DFT results

isolated neutral Mn–Lu atom pair, head-on approach along the lowest potential curve found, at the stated c.m. energy; scalar-relativistic PBE0 (remark: not checked against measurements); apsis of the collision at 1 eV: 1.970 Å; apsis of the collision at 3 eV: 1.756 Å; apsis of the collision at 10 eV: 1.496 Å; apsis of the collision at 30 eV: 1.273 Å; apsis of the collision at 100 eV: 1.033 Å; apsis of the collision at 300 eV: 0.830 Å
diamond (carbon), Y$_{C}$ defect, charge state -1, free-carrier scattering neglected, defect concentration 1 × 10²⁰ cm⁻³; HSE06 (partly with r2SCAN force constants) + T-matrix and Boltzmann transport (remark: the same calculation in r2SCAN missed its lab check on dopants that give free carriers; from a small supercell, whose images affect the defect strongly); average phonon-defect relaxation rate 1/τ at 4 THz, force-constant change only: 7.7 ns⁻¹; average phonon-defect relaxation rate 1/τ at 6 THz, force-constant change only: 170 ns⁻¹; average phonon-defect relaxation rate 1/τ at 8 THz, force-constant change only: 690 ns⁻¹; average phonon-defect relaxation rate 1/τ at 12 THz, force-constant change only: 100 ns⁻¹; average phonon-defect relaxation rate 1/τ at 16 THz, force-constant change only: 170 ns⁻¹; average phonon-defect relaxation rate 1/τ at 24 THz, force-constant change only: 130 ns⁻¹
interstitial O in amorphous In-Ga-Zn oxide (In:Ga:Zn = 3:2:1), charge -2, as an oxide ion, with O bonded to Zn at 1.92 Å, In at 2.09 Å, In at 2.12 Å; DFT-r2SCAN (remark: a learned potential made the glass); highest harmonic wavenumber of the defect with the host atoms frozen: 586 cm-1; atoms-in-molecules (AIM) charge on that oxygen atom: -1.28 e
cobalt disilicide (CoSi$_{2}$) [Fm$\bar{3}$m], W$_{Co}$ defect; DFT-r2SCAN (remark: not checked against measurements); defect formation energy of dissolved W, chemical potentials fixed by bulk W and bulk Co: 3.24 eV
wurtzite aluminum nitride [P6$_{3}$mc], Ni$_{Al}$ defect, overall spin moment 2 μB when the defect charge is +1, 3 μB when it is 0; DFT-r2SCAN (remark: from an extrapolated curve; such values missed their lab check); structural relaxation energy of the q = +1 state from the atomic positions of the q = 0 state: 0.41 eV; Huang–Rhys factor on the q = +1 potential energy surface, starting from the q = 0 structure: 5.7
SiC [P63mc], interstitial H at the Si core of the Frank partial of vacancy type, 4H polytype, Burgers vector 1/4[0001], line along ⟨11-20⟩, fault plane (0001), lowest core structure found, one defect per 12.3 Å of line; HSE06 on r2SCAN geometries (remark: not checked against measurements); stable q (core site, E$_{F}$ − E$_{V}$ = E$_{g}$/2): 1 e; equilibrium charge state q in the bulk for E$_{F}$ = E$_{VBM}$ + E$_{g}$/2: 1 e; Fermi level above the bulk VBM at which the defect at the core changes between charge states +1 and 0: 1.67 eV; Fermi level above the bulk VBM at which the defect at the core changes between charge states 0 and -1: 1.81 eV; ε(+1/-1) − E$_{VBM}$ in the bulk: 1.77 eV
a-Si$_{3}$N$_{4}$ with coverages of 4.3 nm⁻² for F and 4.3 nm⁻² for NH, etch step (*N)2SiF2 + CF4(g) → (*N)SiF3 + *N(CF3) (CF4 breaking the Si-N back bond; once the site has reacted with 1 HF), Si site with initial bond lengths Si-F 1.58, 1.58 Å and Si-N 1.72, 1.74 Å, breaking the 1.72 Å bond, 1.16 nm² cell; rev-vdW-DF2//r2SCAN+rVV10 (remark: not checked against measurements; one patch of a glass that a learned potential made; one site of one small amorphous model; the surface is metastable, as it has a lower form); adsorption energy of the pre-reaction complex (negative if exothermic): -0.27 eV
α-cristobalite SiO$_{2}$(101) slab with single (Q3) silanols at a coverage of 4.9 nm⁻², C atom (in C6H17HfN2; bonded to 3 H and N; 3.9 Å above the adsorbate-free surface's top heavy atom) of the adsorbed product of the step O-Hf(NEtMe)3* + H2 → O-HfH(NEtMe)2* + HNEtMe (earlier: Hf(NEtMe)4 binds at O-H and loses NEtMe as HNEtMe), at a coverage of 0.61/nm²; PBEsol ΔSCF on r2SCAN+rVV10 geometries (remark: not checked against measurements; the product may have lower forms); C 1s core-electron binding energy (CEBE) relative to that of C with 3 H and one N as bonded neighbors in the free TEMAH molecule: -0.04 eV
SiCl$_{3}$CH$_{3}$/Mo(110); r2SCAN+rVV10//rev-vdW-DF2 (remark: the same calculation in rev-vdW-DF2 missed its lab check); chemisorption or physisorption energy (negative if bound): -0.80 eV; E$_{f}$ (vs. CH$_{4}$(g), SiH$_{4}$(g), HCl(g), H$_{2}$(g)): -3.29 eV
isolated neutral Be–Ag atom pair, head-on approach along the lowest potential curve found, at the stated c.m. energy; scalar-relativistic PBE0 (remark: not checked against measurements); apsis of the collision at 1 eV: 1.618 Å; apsis of the collision at 3 eV: 1.480 Å; apsis of the collision at 10 eV: 1.253 Å; apsis of the collision at 30 eV: 1.020 Å; apsis of the collision at 100 eV: 0.777 Å; apsis of the collision at 300 eV: 0.557 Å
Al$_{5}$W [P6$_{3}$22], off-center Cl on Al's site, Al site, Wyckoff position 6g; LAK + defect scattering theory (remark: not checked against measurements; only the initial slope, as a whole at.% may add far less); Δρ$_{0}$,avg/c in the dilute limit: 27.1 μΩ cm per at.%
the reaction Mo(NH2)(Cp)* → MoCp(NH)* + H* on Mo/N-terminated β-Mo2N(001); r2SCAN+rVV10//rev-vdW-DF2 (remark: this method puts whole depositions too far uphill); reaction energy for separately adsorbed reactants and products: -0.35 eV
InGaZnO$_{4}$ (amorphous), O atom (bonded to 1 In, 1 Ga and 2 Zn; 3.23 Å from the defect) at interstitial H (charge -1; as a hydroxyl; nearest metals Ga at 2.4 Å, Ga at 2.5 Å, Zn at 2.8 Å, Ga at 2.9 Å and Ga at 3.1 Å); DFT-r2SCAN (remark: not checked against measurements; a learned potential made the glass; metals trap two of the electrons, and in HSE06 such forms are almost never as stable as charge +1; without the cell's charged background, about 0.2 eV higher per unit of positive charge; with the core hole its sign may differ); O 1s BE shift (initial state only) vs. mean O BE of the defect-free film: -0.27 eV; O 1s BE shift (initial state only, same atom, defective minus pristine): -0.30 eV
bare Ir(111), O atom (bonded to H and C, and to Ir of the surface; donating an H bond to O) of intact adsorbed hexafluoroacetylacetone (enol), coverage 0.98 per nm²; r2SCAN ΔSCF on r2SCAN+rVV10 geometries (remark: not checked against measurements); core-level O 1s binding-energy shift (relative to O bonded to H and C in gaseous Hhfac, after adding the adsorbate-free surface's work function): -2.70 eV; initial-state part of the O 1s shift (relative to O bonded to H and C in gaseous Hhfac, after adding the adsorbate-free surface's work function): 0.19 eV; final-state (screening) part of the O 1s shift (relative to O bonded to H and C in gaseous Hhfac, after adding the adsorbate-free surface's work function): -2.89 eV
wurtzite-type Ga$_{0.75}$Sc$_{0.25}$N with indium substituted on 2.08% of the cation sites, relaxed lattice parameters and positions (zero stress), one Ga$_{35}$Sc$_{12}$InN$_{48}$ SQS, no configurational averaging; HSE06 on r2SCAN+rVV10 geometries (remark: this method missed its lab check); theoretical energy gap (counting any defect levels): 3.57 eV
non-crystalline Ga-Zn oxide of metal composition Ga:Zn = 5:1, O atom (bonded to 2 Ga and 1 Zn; 2.14 Å from the defect) at interstitial H (charge -1; as a hydroxyl; nearest metals Ga at 2.5 Å, Ga at 2.6 Å, Ga at 2.6 Å, Ga at 2.7 Å and Ga at 2.8 Å); HSE06 on r2SCAN geometries (remark: such values missed their lab check; a learned potential made the glass; metals trap two of the electrons, and in HSE06 such forms are almost never as stable as charge +1); ¹⁷O quadrupole coupling C_Q (eQV_zz/h): 4.00 MHz
otherwise bare GaN(11$\bar{2}$0), reaction NH3(g) + C2H5* → NH2* + C2H6(g) (exchange with a surface group; the molecule's H atom bonds to the surface group's C atom, and the rest of the molecule stays on the surface) at a surface Ga atom, adjacent N-H group, surface supercell of 1.14 nm²; RPBE//r2SCAN+rVV10 (remark: not checked against measurements); barrier height referenced to the adsorbed state: 1.73 eV; relative energy of the transition state (zero = separated reactants): 0.91 eV; activation energy of the reverse reaction starting from the adsorbed products: 1.27 eV
non-crystalline In-Zn oxide of metal composition In:Zn = 2:1, In atom (with a share of the trapped electrons; neighbours O at 2.12, 2.24, 2.31 and 2.32 Å; nearest metal In at 3.04 Å; 1.41 Å from the defect) at an O vacancy (charge 0; the missing O was bonded to 3 In; nearest metals In at 1.4 Å, In at 2.1 Å, In at 2.4 Å, In at 3.3 Å and In at 3.3 Å); HSE06 on r2SCAN geometries (remark: such values missed their lab check, which had only other elements; a learned potential made the glass); nuclear quadrupole interaction constant C_Q(¹¹⁵In): -228 MHz; η (EFG): 0.50
h-BN [P63/mmc], W on B's site; r2SCAN+rVV10 with HSE06 band edges; highest thermodynamically stable charge state: 2 e
bare Ru(0001), reaction [C4H9S]* + AlMe2(OiPr) → Me* + [C4H9S]AlMe(OiPr) (AlMe2(OiPr) = isopropoxodimethylaluminium) at a full inhibitor layer of butanethiol (bound by BuSH → C4H9S* + ½ H2; 5.7 per nm²), 1.57 nm² cell; rev-vdW-DF2//r2SCAN+rVV10 (remark: not checked against measurements; from a constrained structure, not a true saddle); ΔE$_{TS}$ (vs. separated reactants): 2.06 eV; surface reaction barrier starting from the adsorbed state: 2.44 eV
polar orthorhombic Pca2₁ HfO$_{2}$ with an O vacancy at the 180° domain wall on (010), with the tetragonal pattern reversed and the polar layers in register, which is locally Pbca, at +1% biaxial strain across the polar axis, charge 0, defect at (0.25, 0.25, 0.25) of the non-polar parent's cell, 4-fold O site, one defect per 53 Å² of wall; r2SCAN on r2SCAN+rVV10 geometries (remark: not checked against measurements); defect-to-DW binding energy (positive means attraction): 0.007 eV; absolute difference in defect energy between the two domains: 0.000 eV
clean Si(001)-2×1, reaction As4(g) → As4* (adsorption of a growth species), 2.36 nm² cell; rev-vdW-DF2//r2SCAN+rVV10 (remark: not checked against measurements); adsorption energy E$_{ad}$ (more negative means stronger binding): -1.31 eV
acid-promoted hydrolysis of the Si–C linkage in Si(OH)$_{3}$–CH$_{2}$CH$_{2}$SiH$_{3}$ (model compound for SiC or SiCO) with aqueous H$_{3}$O⁺, with 3 extra water molecules treated explicitly, 1 mol L⁻¹ etchant, via a dissociative pathway; B3LYP-D4/C-PCM (remark: this method missed its lab check; probably too high, as the hydronium must stay beside the bond); Gibbs free energy at 25 °C of the upper point relative to the lower point (points taken from the ωB97M-V barrier): 192.9 kJ/mol
single Cu adatom at a B-type step on Cu(111) with Al in every other edge site; RPBE (remark: the same calculation in r2SCAN+rVV10 missed its lab check on metal adatoms; the added element's arrangement is assumed); adatom binding energy at the foot of the step, relative to the free atom (negative if bound): -2.875 eV